cubic copper (Fm$\bar{3}$m), Co_Cu–Ti_Cu defect pair, 108-site cell, d$_{pair}$ = 4.39 Å, site-to-site distance 4.37 Å, 2 host neighbors in common by r2SCAN (remark: a lower filling of the d orbitals may be missing) => atomic magnetic moment of cobalt 1.87 Bohr magnetons, atomic magnetic moment of titanium 0.00 Bohr magnetons